formula & space group & functional & formation energy [eV atom⁻¹] \\
\hline
orthorhombic La₃Mg₄Ga₄ & Immm & r2SCAN meta-GGA & -0.5 \\